YIn6 (#125), (101) surface, 7.7 Å film by HISS -> near-Fermi-level density of states (DOS, window half-width ≈ 0.2 eV) 0.404 states/eV per atom
Sr2LaRh (#160) by r2SCAN+SOC -> cell volume per atom 40.7 Å³/atom
MgCu2GeS3Se (#8) by HSE06 hybrid DFT -> calculated bandgap 1.90 eV
Sr2Mg6Sn3 (P-62m), (10-10) surface, 7.5 Å film by r2SCAN+rVV10 -> electron work function 3.51 eV
Zr4AlN3 (#194), neutral aluminum on the nitrogen site (Al_N) (site 2 of 2), 48-atom cell by HSE06 hybrid DFT -> near-Fermi-level density of states (DOS, window half-width ≈ 0.4 eV) 0.214 states/eV per atom
PdAuIn2 (#164), (10-10) surface, 10.9 Å film by HSE06 hybrid DFT -> electron work function 3.84 eV
CaLaPdAg (#6) by DFT (PBEsol) -> incompressibility 57 GPa
Hf3Zr2Se10, Sn substituting for Zr in a sheet, 1 in 4 by DFT (PBEsol) -> CBM depth below vacuum 5.42 eV
Mg2AgAuO4 (#65) by r2SCAN meta-GGA -> cell volume per atom 11.8 Å³/atom
CaY2SnN (#123) by r2SCAN meta-GGA -> lattice parameter a 4.792 Å, c-axis length 4.841 Å
Ru2CoAl2 (I4/mmm), (001) surface, 14.0 Å film by r2SCAN meta-GGA -> near-Fermi-level density of states (DOS, window half-width ≈ 0.2 eV) 0.301 states/eV per atom, spin polarisation in the vicinity of the Fermi level 1.11 %, maximum spin magnetic moment on a single atom 2.247 Bohr magnetons, M_orb for the most magnetic atomic species 0.072 Bohr magnetons
chromium(V) fluoride (#15), chlorine incorporated on the fluorine sublattice (Cl_F) (site 2 of 3), 1 in 30 by HISS -> calculated HOMO-LUMO energy gap ΔE_HL 2.187 eV, total spin moment m_s of the cell 6 Bohr magnetons, maximum spin magnetic moment on a single atom 1.628 Bohr magnetons
Al2Te5 (#12), atomically thin sheet, 1 layer by r2SCAN+D3(BJ) -> cleaving energy 0.28 J/m2
Hf2MoPd (#123), lead incorporated on the molybdenum sublattice (Pb_Mo), 1 in 8 by DFT (PBEsol) -> substitution energy 1.00 eV
La3Zn2 (#139), gadolinium incorporated on the lanthanum sublattice (Gd_La) (13-fold site), 1 in 15 by DFT (PBEsol) -> near-Fermi-level density of states (DOS, window half-width ≈ 0.4 eV) 1.060 states/eV per atom, spin polarisation in the vicinity of the Fermi level -4.01 %, total spin moment m_s of the cell 7.357 Bohr magnetons, maximum spin magnetic moment on a single atom 7.156 Bohr magnetons
ordered Zr0.5Ti0.5N (#164), (10-10) surface, 3.6 Å film by r2SCAN meta-GGA -> surface energy σ 2.75 J/m2